Compound & Space group & Case & Theory & Result \\
\hline
IrPt3Si4 & Pm & - & DFT (PBE) & theoretical density 12.20 g/cm^3; mean NN distance 2.428 Å; cell length a 5.548 Å; b 3.617 Å; c-axis length 6.035 Å; angle between the a and c axes of the conventional cell 90.36 degrees \\
thortveitite-type Y2Si2O7 & - & -0.8% biaxial strain in the (100) plane & MACE-MPA-0+D3(BJ) (machine-learned potential) & strain energy per atom 0.942 meV/atom; average in-plane normal stress (+ tensile, − compressive) -1.434 GPa \\
Co2Ni2SiGe & No. 156 & - & DFT (PBE) & magnetic moment 0.03 μ_B/atom \\
SnGe2Se3 & C2/m & +1.5% biaxial strain in the (010) plane & MACE-MPA-0 (machine-learned potential) & strain energy per atom 3.163 meV/atom; average in-plane normal stress (+ tensile, − compressive) 1.353 GPa \\